First-principles data

Formula  Symmetry  Case  Theory  Remark  Result
dissociation of gaseous (CF3)2CO into CF3CO and CF3  -  parent molecule: hexafluoroacetone  B2GP-PLYP-D3(BJ)//ωB97X-D3(BJ)  not checked against measurements  bond dissociation energy (BDE) at 0 K 3.36 eV
t-ZrO2:La (P42/nmc) with 12.5% La on the cation sublattice and 3.12% charge-compensating V_O on the O sublattice  -  in-plane lattice fixed to the polar phase's (001) plane at +2% biaxial strain, most stable orientation of this phase, one Zr28La4O62 special quasirandom structure  r2SCAN+rVV10  the tetragonal cell is distorted, and is tetragonal only on average  cell volume normalised by the number of cation sites 35.99 Å^3; σ_in-plane, mean (+ tensile, − compressive) 6.4 GPa
AISe  #166  -  PBEsol + Boltzmann transport with electron-phonon scattering  the same calculation in r2SCAN missed its lab check; it has a gap, or nearly one, in some functional, so may be no metal; the lattice has imaginary phonons at 295 K in one or more functionals; may not be converged; the phonons aren't converged  electrical resistivity due to phonon scattering at 295 K, current along a 123 μΩ cm; electrical resistivity due to phonon scattering at 295 K, current along c 96.3 μΩ cm; phonon-limited electrical resistivity at 295 K from the direction-averaged conductivity 113 μΩ cm; electron mean free path λ at 295 K, from the ρλ product and the phonon-limited resistivity 2.04 nm
wurtzite Al0.67Sc0.33N doped with Si (12.5% of cation sites), charge-compensated by cation vacancies (4.17% of cation sites)  -  zero external stress, single Al24Sc16Si6N48 SQS cell, concerted ferroelectric switching via layered hexagonal geometry  DFT-LDA  not checked against measurements  energy barrier for polarization reversal 79.1 meV per formula unit; end-point energy difference of the switching path (final minus initial) at fixed dopant arrangement -4.0 meV per formula unit; ferroelectric polarization P_s along c, half of the total reversal 2P_s 108.6 μC/cm2
elemental ruthenium  #194  atomic H adsorbate on the (0001)-oriented surface, unreconstructed vicinal (01-19) surface with alternating A and B steps, mean terrace width 10.5 Å, H in an fcc site at the close-packed B step (triangular microfacet), bound to 2 step-edge and 1 terrace Ru atoms, one H per 8.1 Å of step length  GGA-PBEsol  not checked against measurements  energy relative to the most stable terrace site -0.03 eV
Ta at a Σ = 5 (001) twist boundary in fcc Rh  -  0.72 nm² per solute atom  GGA-PBEsol  only its sign in r2SCAN was checked against measurements  Δ(2γ_int) per solute atom in the Rice-Wang model, solute at its most stable site on either fracture surface (negative = embrittling) -0.20 eV
two-atom system of uncharged Ru and I in free space  -  lowest state identified, negative values mean the iodine end is negative  scalar-relativistic r2SCAN  -  electric dipole moment μ(r = 0.8 Å) 2.90 D; electric dipole moment μ(r = 0.9 Å) 2.51 D; electric dipole moment μ(r = 1 Å) 1.85 D; electric dipole moment μ(r = 1.1 Å) 0.53 D; electric dipole moment μ(r = 1.2 Å) 0.73 D; electric dipole moment μ(r = 1.3 Å) 0.78 D
N dopant at the O site of amorphous In-Zn-O with cation ratio In:Zn = 1:5  -  O site originally coordinated by four Zn atoms at 1.94, 1.96, 1.96 and 2.03 Å  HSE  a learned potential made the glass; not checked against measurements, and a related check on crystals missed; a single hole may be bound too weakly; one site in one model  effective correlation energy U_eff -0.04 eV
self-supporting (100)-cut sheet of tetragonal anatase (I41/amd) TiO2 made up of 8 layers of cations  -  2×1 in-plane cell, uptake of 10 H2O per face per 72 Å²  r2SCAN+rVV10  not checked against measurements  tensile surface stress along the 7.55 Å in-plane lattice vector (compression negative) 0.86 N/m; surface stress f_⊥ (perpendicular to the 7.55 Å cell edge, positive for tension) 0.88 N/m; shear surface stress abs(f_12) (axis 1 along the 7.55 Å lattice vector) 0.10 N/m
the reaction Mo(OH)Cl4* → MoCl4* + OH* on Si-terminated Mo3Si(110)  -  -  harmonic transition-state theory on optB88-vdW//rev-vdW-DF2  the same calculation in rev-vdW-DF2 missed its lab check on barriers  log10 of the rate constant of the forward reaction in s⁻¹ at 200 °C 11.0; log10 of the rate constant of the forward reaction in s⁻¹ at 300 °C 11.3; log10 of the rate constant of the forward reaction in s⁻¹ at 400 °C 11.6; log10 of the site-normalized backward rate constant in s⁻¹ at unit coverages, 300 °C 8.6
the gas-phase dissociation GaH(NEtMe) → Ga(NEtMe) + H  -  -  ωB97M-V//ωB97X-D3(BJ)  not checked against measurements  bond dissociation energy (BDE) at 0 K 1.26 eV
gallium monoarsenide  #216  Te substituting for As at the Ga core of a 90° Shockley partial, Burgers vector 1/6⟨112⟩, line along ⟨110⟩, glide plane (111), core structure: glide set, with the double-period reconstruction, one defect per 16.0 Å of line  dielectric-dependent r2SCAN hybrid on r2SCAN geometries  the same calculation in r2SCAN missed its lab check in Si; includes the potential of a charged line, which depends on the cell  E_b to the dislocation (q = +1, E_b > 0 attractive) 0.59 eV
amorphous InGaZnO4  -  Zn atom (bonded to 4 O; 3.85 Å from the defect) at an O vacancy holding two H (charge 0; as two H on metals; the missing O was bonded to 2 In, 1 Ga and 1 Zn; nearest metals In at 2.1 Å, Zn at 2.2 Å, Ga at 2.3 Å, In at 2.6 Å and Zn at 3.0 Å)  r²SCAN  such values missed their lab check; a learned potential made the glass; the sign means little, as η is near 1  ⁶⁷Zn quadrupolar coupling constant C_Q -21.9 MHz; EFG asymmetry parameter η 0.94
missing O atom with 2 H atoms added, near the boundary of amorphous HfO2 on amorphous InGaZnO4  -  a-HfO2 side of interface 1, d = 5.7 Å  HISS  one site in one model; one charge is only metastable; the passivant doesn't stay bonded at the defect; includes a wider rearrangement of the stack; the same calculation in HSE06 missed its lab check  defect level (+4/+2) above E_V of a-InGaZnO4 3.96 eV
hydroxylated m-ZrO2(-111), bridging OH coverage 4.5 nm⁻²  -  inhibitor layer of acetic acid (bound by AcOH + OH* → C2H3O2* + H2O), A = 1.33 nm², θ = 0.8 molecules nm⁻²  r2SCAN+rVV10  -  slab highest occupied molecular orbital (HOMO) energy, E − E_vac -6.30 eV; E_CBM − E_vac of the slab -1.88 eV
reaction IrO2H2⁺(g) → Ir(O)H2⁺(g) + O(g)  -  -  ωB97M-V//ωB97X-D3(BJ)  not checked against measurements; unsure, as CCSD(T) disagrees  ΔE of dissociation at 0 K 4.31 eV
Si0.5Ge0.5(100)-(2×1), with one Cl on each dimer atom, after replacing 6.5 Cl per nm² by F  -  reaction Cl(surface) + HF(g) → F(surface) + HCl(g), 1.23 nm² cell  RPA@PBEsol//r2SCAN+rVV10  r2SCAN+rVV10 missed its lab check on metals; a rebuilt layer, which a real surface needn't reach; one random arrangement of the alloy  mean reaction energy between zero coverage and this coverage -0.09 eV
CH3CH2CH3 adsorbate on Al3Ti(110), Al-terminated  -  -  detailed balance with unit sticking on rev-vdW-DF2  this method missed its lab check on binding energies  log10 of the desorption rate constant in s⁻¹ at 200 °C 12.4; log10 of the desorption rate constant in s⁻¹ at 300 °C 12.7; log10 of the desorption rate constant in s⁻¹ at 400 °C 12.9
Al(111) + 3.6 I/nm² (adsorbed on the bare surface)  -  reaction HI(g) → I(surface) + 1/2 H2(g), surface unit cell of 0.83 nm²  RPBE//r2SCAN+rVV10  r2SCAN+rVV10 missed its lab check  mean reaction energy between zero coverage and this coverage -0.98 eV
SiO2/Si(001) interface with a nearby oxygen vacancy  -  2-coordinated site (all Si) in amorphous SiO2, 1.5 Å away from interface 2  HSE  one site in one model  net spin moment of the cell at charge 0 0.00 Bohr magnetons; shortest Si-Si distance across the vacancy in charge state 0 2.40 angstrom
gaseous InMe2(CH2Ph)⁻  -  doublet, anion of: (benzyl)dimethylindium  ωB97X-D3(BJ)  -  zero-point energy E_ZP 5.087 eV
the gas-phase dissociation SnH2(NHMe2) → SnH2 + HNMe2  -  -  CCSD(T)//ωB97X-D3(BJ)  not checked against measurements  bond dissociation energy (BDE) at 0 K 1.07 eV
thermal ALD of TaN on N-terminated ε-TaN(10-11) from TaCl5, then N2H4  -  doses: 10 Pa for 2 s then 100 Pa for 10 s, with 5 s purges  a mean-field microkinetic model on RPBE//rev-vdW-DF2 (worse than guessing on published processes)  this model missed its lab check; the model lacks some of a nitride's states, so a lack of growth may be false; no growth of TaN; that may be false, as this functional puts deposition too far uphill  net N atom uptake per ALD cycle at 100 °C 0.00 atoms/nm²; net Ta atom uptake per ALD cycle at 100 °C 0.00 atoms/nm²; net N atom uptake per ALD cycle at 200 °C 0.0099 atoms/nm²; net Ta atom uptake per ALD cycle at 200 °C 0.0063 atoms/nm²; net N atom uptake per ALD cycle at 400 °C -0.039 atoms/nm²; net Ta atom uptake per ALD cycle at 400 °C -0.040 atoms/nm²
adsorbate-free Ir (111) facet  -  Ru atom (in C10H8Ru; bonded to 10 C, and to 2 Ir of the surface) of reacted RuCp2 (split into C10H8Ru (on Ir) and 2 × H (on Ir)), adsorbed at an areal density of 0.98/nm²  r2SCAN on r2SCAN+rVV10 geometries  other products may be lower  net Bader charge of the ruthenium atom in the ground state 0.64 e; Bader atomic charge q(Ru) in the core-hole final state, hole charge counted 0.35 e; gain in QTAIM electron population of the adsorbate due to the core hole (exaggerates the charge transfer) 0.87
rock salt GaN with Zr on 6.25% of the cation sites and compensating vacancies on 2.08% of the cation sites  -  stress-free, one quasi-random Ga44Zr3N48 cell  r²SCAN  not checked against measurements  unit-cell parameter a 4.252 angstrom
dissociation of adsorbed Al(CH3)F into adsorbed AlF and CH3 on the Al-terminated RuAl(100) surface  -  -  harmonic transition-state theory on rev-vdW-DF2  this method missed its lab check on barriers  log10 of the rate constant of the forward reaction in s⁻¹ at 200 °C 6.4; log10 of the rate constant of the forward reaction in s⁻¹ at 300 °C 7.4; log10 of the rate constant of the forward reaction in s⁻¹ at 400 °C 8.2; log10 of the site-normalized backward rate constant in s⁻¹ at unit coverages, 300 °C 10.3
gallium mononitride  -  P_N–Va_N pair, q = 0, S = 1/2, approximate Cs symmetry  r2SCAN on HSE06 geometries  -  N↑ − N↓ summed over all Ga atoms 0.62 electrons; N↑ − N↓ summed over all N atoms 0.38 electrons; N↑ − N↓ summed over all P atoms -0.01 electrons
amorphous In-Ga-Zn-O (In:Ga:Zn = 3:1:2)  -  In atom (neighbours O at 2.14, 2.15, 2.23, 2.27, 2.28 and 2.29 Å; nearest metal In at 3.16 Å; 4.65 Å from the defect) at interstitial H (charge 0; as H on metal; nearest metals In at 2.4 Å, Zn at 2.7 Å, Zn at 2.8 Å, Zn at 3.0 Å and In at 3.1 Å)  r²SCAN  a learned potential made the glass; the structure isn't a minimum in HSE06; this form is never the stable one in HSE06  s-channel spin population in the atom's projector augmented-wave sphere 0.001 electrons; on-site p spin magnetisation within the PAW radius 0.002 electrons; atomic d spin population ρ_d within the PAW radius 0.001 electrons
gas-phase dissociation Zn(MeCp)⁺ → Zn⁺ + MeCp  -  -  ωB97M-V//ωB97X-D3(BJ)  not checked against measurements  ΔE of dissociation at 0 K 2.62 eV
amorphous In-Ga oxide (In:Ga = 1:5)  -  O atom (bonded to 1 In and 2 Ga; 3.58 Å from the defect) at an O vacancy holding one H (charge +1; as H on metal; the missing O was bonded to 3 Ga; nearest metals Ga at 1.9 Å, Ga at 2.1 Å, Ga at 2.3 Å, In at 3.0 Å and Ga at 3.4 Å)  r²SCAN  such values missed their lab check; a learned potential made the glass  ¹⁷O quadrupole coupling constant (C_Q) 4.79 MHz; EFG asymmetry parameter η 0.81
Si-rich antiphase boundary on (0 0 1) with displacement vector 1/3[0 0 -1] in C11b MoSi2  -  -  r²SCAN  -  excess volume per area (against the perfect crystal with as many atoms) -0.05 Å; minimum Si-Si internuclear distance 2.54 angstrom; minimum Si–Mo separation 2.57 angstrom; minimum Mo-Mo internuclear distance 3.20 angstrom
amorphous In-Ga-Zn-O (In:Ga:Zn = 2:1:1)  -  O atom (bonded to 2 In and 1 Ga; to 3 In and 1 Ga without the defect; 3.38 Å from the defect) at interstitial H (charge -1; as a hydroxyl; nearest metals Zn at 2.5 Å, Zn at 2.6 Å, Ga at 2.7 Å, In at 2.8 Å and Ga at 3.0 Å)  r²SCAN  such values missed their lab check; a learned potential made the glass; the structure isn't a minimum in HSE06; metals trap two of the electrons, and in HSE06 such forms are almost never as stable as charge +1; includes a lasting rearrangement of the glass  ¹⁷O quadrupole coupling constant (C_Q) 4.08 MHz; EFG asymmetry parameter η 0.68